| Crystal | Symmetry | System | Functional | Remark | Result |
|---|---|---|---|---|---|
| thermal ALD of W on W(110) from WOCl4, then HI, then H2 | - | doses: 10 Pa for 2 s then 100 Pa for 10 s then 100 Pa for 10 s, with 5 s purges | a mean-field microkinetic model on rev-vdW-DF2 (worse than guessing on published processes) | this model missed its lab check; by-products leave only because the model's crowding weakens their binding; self-limited growth | net growth per cycle of tungsten at a deposition temperature of 100 °C 0.33 atoms/nm²; net growth per cycle of tungsten at a deposition temperature of 300 °C 0.64 atoms/nm²; net growth per cycle of tungsten at a deposition temperature of 400 °C 0.86 atoms/nm² |
| atomic N on the ferromagnetically ordered Co(0001) surface | - | most favorable site of the most weakly adsorbed atom at a surface coverage of 4.2 N atoms per nm² (2 per supercell), the rest left on the surface | rev-vdW-DF2 | - | maximum displacement d_max of any host atom in response to all N in the supercell 0.07 Å; total host strain energy E_strain from all N atoms in the cell 0.14 eV |
| bilayer of PtSSe (Se-Pt-S from the bottom) on H-MoTe2 in AbA AcB stacking | - | sites labeled bottom to top, uppercase for anions and lowercase for cations, strained to the same lattice parameter | optB86b-vdW | not checked against measurements; sensitive to the choice of valence shells | ΔE relative to AbA BaC stacking 87.23 meV per unit cell; perpendicular distance between facing atomic planes of neighbouring layers 3.923 Å |
| amorphous GeSe2 | - | reaction Ge-Se + H2 → Ge-H + H-Se of one molecule with one Ge-Se bond, at one 2.4 Å bond picked for a low product, with the attacked Ge bonded to 4 Se, and the leaving Se to 2 Ge at an angle of 79° to the bond | PBE0-D3(BJ) on r2SCAN+rVV10 geometries | a learned potential made the glass | computed Γ-point band gap of the cell before the molecule is introduced 2.39 eV; computed Γ-point band gap of the supercell in the pre-reaction complex 2.38 eV; computed transition-state band gap at Γ 1.85 eV; computed Γ-point band gap of the product supercell 2.40 eV |
| the aqueous half-reaction [PtCl(OH)4(H2O)]⁻ + 2 H⁺ + 2 e⁻ ⇌ [PtCl(OH)2(H2O)]⁻ + 2 H2O | - | - | r2SCAN-D4/SMD//B3LYP-D4 with no outer waters | the same calculation in ωB97M-V/SMD missed its lab check; the method's mean absolute error on like measurements is 0.26 V | standard redox potential (vs. SHE) 0.76 V |
| 4H-SiC | P63mc | Zn on Si's site, on the hexagonal site of Si, net spin 3 μB at charge +1 and 2 μB at charge 0 | DFT (r2SCAN) | the spin is unsure; one charge would lose its carrier to a band; this method missed its lab check | transition level ε(1+/0) measured from the VBM -0.02 eV; transition level ε(1+/0) measured down from the CBM 2.62 eV |
| Ru(0001) surface with a 1/4 ML p(2×2) oxygen adlayer in hcp hollow sites | - | C atom (bonded to 3 H and Si) of intact adsorbed SiMeCl3, adsorbate coverage of 0.99 per nm² | r2SCAN on r2SCAN+rVV10 geometries | at best metastable, as a reacted form is lower | net Bader charge of the carbon atom in the ground state -0.81 e; final-state partial charge on C from Bader analysis, including the charge of the core hole -1.46 e; increase in the adsorbate's Bader electron population with the core hole (an overestimate of the charge transfer) 0.30 |
| amorphous phase of In-Ga-Zn-O with 3:2:1 cation stoichiometry | - | O atom (bonded to 1 In and 2 Ga; to 2 In and 2 Ga without the defect; 3.04 Å from the defect) at an O vacancy holding one H (charge -1; as H on metal; the missing O was bonded to 1 In, 1 Ga and 1 Zn; nearest metals In at 1.7 Å, Ga at 1.8 Å, Ga at 2.7 Å, Ga at 3.1 Å and In at 3.7 Å) | LAK on r2SCAN geometries | such values missed their lab check; a learned potential made the glass; metals trap two of the electrons, and in HSE06 such forms are almost never as stable as charge +1; includes a lasting rearrangement of the glass | C_Q (e²qQ/h) of ¹⁷O 4.63 MHz |
| gaseous CF2Cl | - | name: chlorodifluoromethyl radical | G0W0@ωB97X-D3(BJ)//ωB97X-D3(BJ) | not checked against measurements | binding energy of the occupied level numbered 7 from the HOMO, degenerate sets counted once 16.6 eV; binding energy of the occupied level numbered 8 from the HOMO, degenerate sets counted once 17.1 eV; binding energy of the occupied level numbered 9 from the HOMO, degenerate sets counted once 18.3 eV; binding energy of the occupied level numbered 10 from the HOMO, degenerate sets counted once 19.2 eV; binding energy of the occupied level numbered 11 from the HOMO, degenerate sets counted once 19.3 eV; binding energy of the occupied level numbered 12 from the HOMO, degenerate sets counted once 20.4 eV |
| clean AlN(10-10) surface | - | ordered monolayer of the thiol C11H24OS (R-SH → RS* + H*, R = 11-hydroxyundecyl, H* on a surface anion), 3.24 molecules/nm², 1 per cell | rev-vdW-DF2 | this kind of calculation missed its lab check | height of the monolayer's topmost atom above that of the uncoated surface, excluding hydrogen atoms 10.8 Å |
| fluorinated m-HfO2(-111) with 18.3 F/nm² | - | reaction Hf(OiPr)3* + F* + iPrOH(g) → Hf(OiPr)4* + HF(g) at a top Hf atom (originally bonded to 6 F; already out on the surface, 6.3 Å from its lattice site), for a reconstructed variant of the surface, lateral cell area 1.31 nm² | RPBE//r2SCAN+rVV10 | not checked against measurements; includes a rearrangement of the surface; the surface has many rebuilt forms, and lower ones may exist; the surface is metastable, as it has a lower form | energy change on ligand uptake 0.81 eV |
| monoclinic HfO2 | No. 14 | hafnium-site yttrium adjacent to hafnium-site tantalum, charge -1, spin 1/2, about C1 symmetry, nucleus: Hf with 7 O at 2.04 to 2.24 Å, 3.41 Å from the atom with the most spin | r2SCAN on HSE06 geometries | - | spin-up minus spin-down electron count in the atom's Voronoi cell 0.011 electrons |
| clean Cu2O(111) | - | C atom (in C5H8N2; bonded to H, C and N; one of 2 alike) of reacted 1,3-dimethylimidazol-2-ylidene (turned into C5H8N2O (with O from the slab, with no bond to the surface)), adsorbate coverage of 0.81 per nm² | r2SCAN on r2SCAN+rVV10 geometries | another termination may be more stable; the surface is metastable, as it has a lower form; includes a rearrangement of the slab; other products may be lower; less sure, as electrons probably drifted into a level that the hole pulls down | final-state partial charge on C from Bader analysis, including the charge of the core hole -0.80 e; increase in the adsorbate's Bader electron population with the core hole (an overestimate of the charge transfer) 0.22 |
| gaseous Fe(allyl)2 | - | name: bis(allyl)iron | binary-encounter-Bethe (BEB) theory on G0W0 levels//ωB97X-D3(BJ) | not checked against measurements | Maxwellian-averaged ionization rate coefficient at an electron temperature of 2 eV 1.1e-15 m³/s; Maxwellian-averaged ionization rate coefficient at an electron temperature of 3 eV 6.7e-15 m³/s; Maxwellian-averaged ionization rate coefficient at an electron temperature of 5 eV 3.5e-14 m³/s; Maxwellian-averaged ionization rate coefficient at an electron temperature of 10 eV 1.6e-13 m³/s |
| an O vacancy with added 2 H near the interface of SiO2 on the polar faces of GaN | - | 1.4 Å into the amorphous SiO2 from interface 2, the N face, (000-1), of GaN against SiO2 | hybrid DFT (HSE06) | one site in one model | net spin magnetic moment in charge state 0 0.00 μB |
| gaseous RhCp | - | name: (cyclopentadienyl)rhodium | G0W0@ωB97X-D3(BJ)//ωB97X-D3(BJ) | not checked against measurements | binding energy of the occupied level numbered 7 from the HOMO, degenerate sets counted once 10.4 eV; binding energy of the occupied level numbered 8 from the HOMO, degenerate sets counted once 12.8 eV; binding energy of the occupied level numbered 9 from the HOMO, degenerate sets counted once 12.9 eV; binding energy of the occupied level numbered 10 from the HOMO, degenerate sets counted once 13.1 eV; binding energy of the occupied level numbered 11 from the HOMO, degenerate sets counted once 13.7 eV; binding energy of the occupied level numbered 12 from the HOMO, degenerate sets counted once 17.4 eV |
| O interstitial near the interface of SiO2 and Si0.75Ge0.25(001) strained to Si | - | 0.8 Å into the Si0.75Ge0.25 from interface 2, bonded to 2 Si at charge 0, bonded to 2 Si at charge -2, Fermi level at the VBM of Si0.75Ge0.25, against O2 molecules | hybrid DFT (HSE06) | one site in one model; its rebonding leaves an atom further out short of a bond; not checked against measurements | formation energy of the -1 charge state 0.29 eV; formation energy of the -2 charge state 0.71 eV |
| a shorted capacitor of polar (Pca21) Hf0.5Zr0.5O2 (001) on Ti-ended TiN(111) and under Ir(111) | - | 8 cation planes thick, ordered alloy, rock-salt TiN and fcc Ir strained to fit the film, abrupt single-domain model, polarization counted from cubic fluorite, at the top electrode | r2SCAN+rVV10 | this method missed its lab check; the top electrode is strained by up to 6.9%; includes any change in the interface's bonding | Φn(P away from electrode) − Φn(P toward electrode) -0.84 eV; effective screening length of the electrodes -0.070 Å |
| Ba,W co-doped antipolar orthorhombic Pbca Hf0.5Zr0.5O2 with 3.12% Ba and 3.12% W on the cation sites | - | fully relaxed, single Hf15Zr15BaWO64 SQS | DFT (LDA) | not checked against measurements | computed energy band gap (counting any defect levels) 2.09 eV |
| Nb3Al | Pm-3n | free-standing 0.72 nm thick (100) film, 5 atomic layers, both faces Al/Nb-terminated | PBEsol on rescaled r2SCAN geometries | functionals differ widely on its moments | DOS at EF 1.06 states/(eV atom) |
| an adlayer of IrCp on Ir(100) | - | 1.86 nm² cell | rev-vdW-DF2 | not checked against measurements; a forced packing, past saturation | E_form per adsorbate (mean, 5.4 nm⁻², reference states Ir(s), CH4(g), H2(g)) 5.81 eV |
| B/P co-doped amorphous silica (3 B and 2 P per 14 Si, Si28B6P4O75 supercell) | - | reaction P-O + H2S → P-SH + H-O of one molecule with one P-O bond, one representative 1.57 Å P–O bond in a 123° P–O–Si linkage, with 4 O ligands on the attacked P and 1 P and 1 Si on the leaving O | PBE0-D3(BJ) on r2SCAN+rVV10 geometries | not checked against measurements; the glass is a bond-switching model | ΔE(free molecule + empty glass → pre-reaction complex) -0.32 eV |
| cassiterite (SnO2) | - | tin-site gallium adjacent to tin-site aluminum, charge -1, spin 1/2, about Cs symmetry, nucleus: Ga with 6 O at 1.95 to 2.23 Å, part of the defect, 2.23 Å from the atom with the most spin | hybrid DFT (HSE06) | - | ⁶⁹Ga quadrupole coupling constant 15.0 MHz; asymmetry parameter of the electric-field-gradient (EFG) tensor 0.62; spin-up minus spin-down electron count in the atom's Voronoi cell -0.006 electrons; PAW-sphere s spin population of the atom -0.002 electrons; PAW-sphere p spin population of the atom -0.004 electrons; d-orbital spin population in the atom's PAW sphere -0.001 electrons |
| CF2 adsorbed on chlorinated α-Al2O3(0001), with 5.1 terminal Cl and 5.1 bridging OH per nm² | - | coverage 0.73 per nm², intact | r2SCAN+rVV10 | at best metastable, as a reacted form is lower in r2SCAN+rVV10; a bond of the surface opens | minimum C-Al distance between adsorbate C and surface Al 1.99 Å; minimum C-O distance between adsorbate C and surface O 1.39 Å; closest H···F hydrogen-bonding contact, surface O-H as donor 1.51 Å; largest Δr(C–F) upon adsorption 0.132 Å |